Simulation summary

Q: What does PBE give for W5Mo2 (Fmmm, no. 69) ((001) in-plane biaxial strain of +1.5%)?
A: The near-Fermi-level density of states (DOS, window half-width ≈ 0.2 eV) is 0.501 states/eV per atom, the strain energy is 11.09 meV per atom and the direction-averaged in-plane stress σip (positive for tension) is 7.228 GPa.